Computed values

formula; space group; case; theory; remark; result
bixbyite indium(III) oxide; #206; Bᵢ defect, in the q = +3 charge state; r2SCAN; -; "radial distance R of the 2 nearest O atoms from B 1.47 angstrom; spring constant along the B–O axis for each of the 2 nearest O atoms 11.1 eV/Å²; d(B–O) for the 3rd–4th nearest O atoms 1.51 angstrom; B–O stretching force constant for the 3rd to 4th nearest O atoms 7.0 eV/Å²; distance between B and its nearest In neighbour 2.66 angstrom; bond-stretching force constant k between B and its nearest In neighbor 5.3 eV/Å²"
a-Si₃N₄ with 4.3 NH₂/nm² and 4.3 NH/nm²; -; reaction N-H* + SiH4 → N-SiH3* + H2, in-plane cell area 1.16 nm²; ωB97M-V//r2SCAN+rVV10 with a CCSD(T) cluster correction; "r2SCAN+rVV10 missed its lab check on barriers; its edge-sharing tetrahedra may be unusually reactive; one patch of a glass that a learned potential made; the saddle may be that of another motion; the slab has a lower form"; apparent activation energy relative to the separated reactants 1.23 eV
wurtzite Al₀.₆₇Sc₀.₃₃N alloyed with B at 8.33% of the cation sites; -; (0001) epitaxial film, 0% biaxial strain, alloy modeled by one Al₂₈Sc₁₆B₄N₄₈ SQS; r2SCAN; the same calculation in r2SCAN+rVV10 missed its lab check; "in-plane optical dielectric constant (perpendicular to c) 5.09; high-frequency dielectric constant parallel to the c axis 5.32"
H⁻ production by DEA to gas-phase Si₂H₃ with SiH₂Si as the neutral fragment; -; parent molecule: disilenyl radical; PBE0-D3(BJ)//ωB97X-D3(BJ); not checked against measurements; Eth (thermochemical, 0 K) 2.25 eV